## In2Ga4PAs5 [Pm], Ge incorporated on the In sublattice (Ge(In)) (next to 2 As and 2 P), sublattice concentration 1/4
MACE-MPA-0 (machine-learned potential) results
ΔE_sub: 0.90 eV

## ordered Cd0.5Zn0.5S [P-4m2], Au incorporated on the Cd sublattice (Au(Cd)), sublattice concentration 1/8
r2SCAN results
ΔE_sub: 2.60 eV

## lithium caesium sulphate (CsLiSO4) [P63], Rb incorporated on the Cs sublattice (Rb(Cs)), sublattice concentration 1/4
MACE-MPA-0 (machine-learned potential) results
ΔE_sub: 0.01 eV

## SnPt3S2Se6 [P3m1], As incorporated on the Se sublattice (As(Se)) (site 6 of 6), sublattice concentration 1/24
r²SCAN+D3(BJ) results
ΔE_sub: 0.45 eV

## β-bismuth(I) iodide [C2/m], As incorporated on the Bi sublattice (As(Bi)) (3-fold site), sublattice concentration 1/12
rev-vdW-DF2 results
ΔE_sub: 0.12 eV

## Sr3CrN3 [P63/m], Co substituting for Cr, 1 in 4
PBE results
ΔE_sub: 2.12 eV

## CoNi2S4 [Fddd], Fe substituting for Co, 1 in 4
r2SCAN results
remark: doubtful
ΔE_sub: 0.32 eV

## δ-hafnium(III) nitride, P incorporated on the N sublattice (P(N)), sublattice concentration 1/16
PBEsol results
ΔE_sub: 3.69 eV

## Cd8Zn3HgS2Se10 [P1], Sb incorporated on the Se sublattice (Sb(Se)) (site 4 of 10), sublattice concentration 1/10
RPBE results
remark: doubtful: it includes the strain energy of another functional's geometry
ΔE_sub: 2.03 eV

## Fe3Sn [Fm-3m], In incorporated on the Sn sublattice (In(Sn)), sublattice concentration 1/8
PBEsol results
ΔE_sub: 0.57 eV

## RuAl [P4/mmm], In substituting for Al, under -2.4% of biaxial strain in the (001) plane, 1 in 16
PET-MAD-S 1.6 (machine-learned potential) results
ΔE_sub: 2.28 eV

## In6PAs5 [P2], Si incorporated on the As sublattice (Si(As)) (site 3 of 3), sublattice concentration 1/10
WC results
remark: doubtful: it includes the strain energy of another functional's geometry
ΔE_sub: 1.42 eV